Simulation summary

| formula | space group | case | functional | remark | density of states within about 0.2 eV of the Fermi level [states/eV per atom] |
|---|---|---|---|---|---|
| Au1 Ir1 Ti1 | C2/m, no. 12 | - | GAM | - | 0.695 |
| Ge2 Pt1 | - | (110)-oriented film, t ≈ 11 Å, outermost Pt atoms replaced with Ir | PBEsol | - | 0.460 |
| Co1 Ti1(100) surface | Pnma, no. 62 | 10.4 Å thick | HISS | - | 0.445 |
| Au1 Sb1 Sn3(010) surface | P21/c, no. 14 | 4.5 Å thick | rev-vdW-DF2 | doubtful | 0.340 |